1. N_O in amorphous In-Ga oxide (In:Ga = 1:1), in place of an O atom that had two Ga neighbors at 1.84 and 1.86 Å and one In neighbor at 2.08 Å: HISS (remark: a learned potential made the glass; not checked against measurements, and a related check on crystals missed; one site in one model) transition level below conduction band (+1/-1) 0.85 eV, transition level above valence band (+1/-1) 2.76 eV
2. F_O defect in amorphous InGaZnO<sub>4</sub> with a low mass density of 4.75 g cm⁻³, on the O site with neighbors Ga (1.84 Å), Ga (2.02 Å), In (2.25 Å) and Zn (2.35 Å) in the pristine host: DFT-r2SCAN (remark: a learned potential made the glass; not checked against measurements; one site in one model; in a larger cell the conduction band may take its electrons; includes a lasting rearrangement of the glass) transition level below conduction band (+1/-1) -0.63 eV
3. substitutional N at the O site in a-InGaZnO with In:Ga:Zn = 2:3:1, site: O, original bond lengths: O–Ga 1.86 and 2.06 Å, O–In 2.20 and 2.23 Å: DFT-HSE06 (remark: a learned potential made the glass; not checked against measurements, and a related check on crystals missed; a single hole may be bound too weakly; one site in one model) transition level below conduction band (+1/0) 0.89 eV, transition level below conduction band (0/-1) 1.50 eV, transition level above valence band (+1/0) 1.94 eV, transition level above valence band (0/-1) 1.33 eV
4. substitutional N at the O site in a-InGaZnO with In:Ga:Zn = 1:4:1, O site originally coordinated by Ga (1.82 Å), Zn (1.96 Å) and In (2.08 Å): HISS (remark: a learned potential made the glass; not checked against measurements, and a related check on crystals missed; a single hole may be bound too weakly; one site in one model) transition level below conduction band (+1/0) 1.80 eV, transition level below conduction band (0/-1) 0.73 eV, transition level above valence band (+1/0) 1.91 eV, transition level above valence band (0/-1) 2.97 eV
5. H_i in a-In-Ga-O (In:Ga = 3:1), sample #3, 180 atoms: DD-PBE0 (remark: a learned potential made the glass; not checked against measurements) transition level below conduction band (+1/-1, between each charge's most stable site, counting only the hydride at -1) -0.97 eV, transition level below conduction band (+1/-1, between each charge's most stable site) -0.69 eV
6. an interstitial O2 molecule in amorphous In-Ga-Zn oxide (In:Ga:Zn = 3:1:2), at a site beside a void where it rests at charge 0 as a triplet O2 molecule, with O bonded to no metal, and O bonded to no metal: HSE06 (relaxed in HSE06) (remark: a learned potential made the glass; not checked against measurements, and a related check on crystals missed; one site in one model) transition level below conduction band (0/-2) 0.06 eV, transition level below conduction band (0/-1) 0.31 eV, transition level below conduction band (-1/-2) -0.18 eV
7. interstitial O<sub>2</sub> in a-InGaZnO with In:Ga:Zn = 3:2:1, void-adjacent site average: HSE06 (relaxed in HSE06) (remark: a learned potential made the glass; not checked against measurements, and a related check on crystals missed) transition level below conduction band (0/-2) 0.50 eV, transition level below conduction band (0/-1) 0.64 eV, transition level below conduction band (-1/-2) 0.38 eV
8. substitutional N at the O site in a-InGaZnO with In:Ga:Zn = 10:1:1, threefold O site in the pristine host, with Ga at 1.84 Å and In at 2.04 and 2.14 Å: HISS (remark: a learned potential made the glass; not checked against measurements, and a related check on crystals missed; one site in one model) transition level below conduction band (+1/-1) 1.06 eV, transition level above valence band (+1/-1) 1.85 eV
9. substitutional N at the O site in a-InGaZnO with In:Ga:Zn = 5:1:6, threefold O site in the pristine host, with Ga at 1.84 Å and In at 2.06 and 2.16 Å: HSE06 (relaxed in HSE06) (remark: a learned potential made the glass; not checked against measurements, and a related check on crystals missed; one site in one model) transition level below conduction band (+1/0) 1.11 eV, transition level below conduction band (0/-1) 0.72 eV, transition level above valence band (+1/-1) 1.37 eV, transition level above valence band (+1/0) 1.17 eV, transition level above valence band (0/-1) 1.56 eV
10. peroxide O-O bond arising from self-trapping of holes (net charge +2) in amorphous In-Ga-Zn-O with [In]:[Ga]:[Zn] = 1:2:1, within a few Å of an O site at E<sub>V</sub>, initially d(O–Ga) = 1.78 Å, d(O–Zn) = 1.96 Å and d(O–In) = 2.02 Å: DFT-r2SCAN (remark: a learned potential made the glass; not checked against measurements, and a related check on crystals missed; a single hole may be bound too weakly; one site in one model; includes a lasting rearrangement of the glass) transition level below conduction band (+2/+1) 1.22 eV, transition level above valence band (+2/+1) 0.41 eV
11. N_O in amorphous In-Zn oxide (In:Zn = 2:1), O site, d(O–In) = 2.09, 2.22, 2.25 Å and d(O–Zn) = 2.47 Å in the defect-free cell: DFT-HSE06 (remark: a learned potential made the glass; not checked against measurements, and a related check on crystals missed; the RPA puts such levels lower in energy; one site in one model; includes a lasting rearrangement of the glass) transition level below conduction band (+1/-1) -0.06 eV
12. N_O in amorphous In-Ga oxide (In:Ga = 1:5), O site, originally CN = 3 with r(O–Ga) = 1.84, 1.84, 1.92 Å: DD-PBE0 (remark: a learned potential made the glass; not checked against measurements, and a related check on crystals missed; one site in one model; includes a lasting rearrangement of the glass) transition level below conduction band (+1/-1) 1.57 eV, transition level above valence band (+1/-1) 2.85 eV
13. F_O in amorphous Ga-Zn oxide (Ga:Zn = 1:1), O site, original bond lengths 1.91 Å (Ga) and 1.98, 2.00, 2.02 Å (Zn): HISS (remark: a learned potential made the glass; not checked against measurements; one site in one model) transition level below conduction band (+1/-1) -0.49 eV
14. substitutional N at the O site in a-InGaZnO with In:Ga:Zn = 5:1:3, O site, original bond lengths Zn–O 1.99 Å, In–O 2.08 Å, Zn–O 2.12 Å, In–O 2.19 Å: HISS (remark: a learned potential made the glass; not checked against measurements, and a related check on crystals missed; a single hole may be bound too weakly; one site in one model; may include the glass's own relaxation) transition level below conduction band (+1/0) 0.99 eV, transition level below conduction band (0/-1) 0.92 eV, transition level above valence band (+1/0) 2.09 eV, transition level above valence band (0/-1) 2.15 eV
15. interstitial O<sub>2</sub> in amorphous In-Zn-O (In:Zn = 5:1), void-adjacent site whose q = 0 configuration is triplet O<sub>2</sub> with neither O metal-bound: HSE06 (relaxed in HSE06) (remark: a learned potential made the glass; not checked against measurements, and a related check on crystals missed; one site in one model) transition level below conduction band (0/-2) 0.46 eV
16. interstitial O<sub>2</sub> in amorphous Ga-Zn-O (Ga:Zn = 1:5), next to a void, where at charge 0 it settles as molecular O<sub>2</sub> in the triplet state, one O lacking metal bonds and the other forming a 2.38 Å bond to Zn: HSE06 (relaxed in HSE06) (remark: a learned potential made the glass; not checked against measurements, and a related check on crystals missed; one site in one model; includes a lasting rearrangement of the glass) transition level below conduction band (0/-2) 0.99 eV, transition level below conduction band (-1/-2) 0.73 eV